Simulation summary

dissociative electron capture by gaseous NH2F to form atomic hydrogen and NHF⁻ (a loose cluster of fragments) / PBE0-D3(BJ)//ωB97X-D3(BJ) (remark: not checked against measurements) / thermochemical reaction threshold ΔE(0 K) 2.53 eV